DFT results

According to HSE06 hybrid DFT, Si on Hf's site next to W on Hf's site in HfZrO4 [Pc] (polar orthorhombic phase, Hf and Zr in alternate (001) planes, charge +1, spin 1/2, about C1 symmetry, nucleus: O with 1 W at 1.87 Å and 2 Zr at 2.09 to 2.16 Å, 1.87 Å from the atom with the most spin) has a principal ¹⁷O hyperfine value (smallest in size) of -4.15 MHz, a principal ¹⁷O hyperfine value (middle in size) of 5.07 MHz, a principal ¹⁷O hyperfine value (largest in size) of 9.44 MHz and a core-polarization part of the isotropic ¹⁷O hyperfine coupling of -0.67 MHz.